SevenNet-0 (machine-learned potential) gives MgY3C (Pm-3m) a lowest optical phonon at the zone centre (negative if imaginary) of 96.15 cm⁻¹.
N12 gives Cs2Mg2AsSb (P4mm) (remark: without LO-TO splitting) a highest zone-center phonon frequency of 263 cm⁻¹.
PBEsol predicts that Mg2Cd2S3Se (R3m) has a calculated smallest direct gap of 1.242 eV.
r2SCAN predicts that intermetallic WAg2Cu (Pmmm) has a density of states within about 0.2 eV of the Fermi level of 0.526 states/eV per atom, a mean Fermi velocity of 4.538 10⁵ m/s, a Drude plasma energy (mean over directions) of 5.076 eV and a resistivity times mean free path, ρλ (mean over directions) of 12.27 10⁻¹⁶ Ω m².
HSE06 gives intermetallic TaPd2 (Immm) (-2.25% uniaxial strain along [001]) a density of states within about 0.2 eV of the Fermi level of 0.458 states/eV per atom, a mean Fermi velocity of 6.222 10⁵ m/s, an energy relative to the unstrained cell of 6.700 meV/atom and a uniaxial stress, positive in tension of -6.230 GPa.
MACE-MPA-0+D3(BJ) (machine-learned potential) predicts that ScGeNO2 (Imma) has a lowest optical phonon at the zone centre (negative if imaginary) of -173.1 cm⁻¹.
PBEsol gives Y6AlGaSe4 (yttrium aluminum gallium selenide) (C2/m) a longitudinal speed of sound in a polycrystal of 4.918 km/s, a transverse speed of sound in a polycrystal of 2.830 km/s and an elastic Debye temperature of 325.1 K.
PBEsol gives Cs2TaOBrF4 (I4mm) a mean electronic relative permittivity of 2.367, a long-wavelength refractive index (mean over directions) of 1.538 and a birefringence (extraordinary less ordinary index) of 0.019.
rVV10 predicts that HfSnPtSe6 (hafnium tin platinum selenide) (R3) (-1.2% biaxial strain in the (0001) plane) has a volume of 25.2 Å³ per atom.
PBEsol+D3 gives PSF3 (Pmn21) (at 0.5 GPa) a volume of 15.9 Å³ per atom.
HSE06 predicts that MgSnPAs (Cc) has a volume of 26.3 Å³ per atom.
r2SCAN0 predicts that Mg3HgSe4 (magnesium mercury selenide) (P-43m) (+2.4% biaxial strain in the (111) plane) has a calculated smallest direct gap of 2.916 eV.